Within RPBE on rescaled r2SCAN geometries, F trapped at a vacancy of Si in Mo3Si [Pm-3n] (F next to 5 Mo, including the vacancy's formation, F taken from HF with release of H2, removed Si referred to the pure element) (remark: not checked against measurements) is found to have a solution energy without ZPE correction of 5.53 eV and an E_sol incl. r2SCAN ZPE of 5.47 eV.
Within PBEsol on r2SCAN geometries, Ta on Hf's site in HfN [Fm-3m] (rich limits set by the pure elements or spontaneous vacancies, ignoring other compounds) (remark: not checked against measurements) is found to have a solution energy of Ta under Hf-rich conditions, relative to bulk Ta of 1.25 eV and a solution energy of Ta under N-rich conditions, relative to bulk Ta of -0.65 eV.